Computed values

When SnPb3S8 in R-3 is calculated with OFR2, the calculated band gap is 0.27 eV.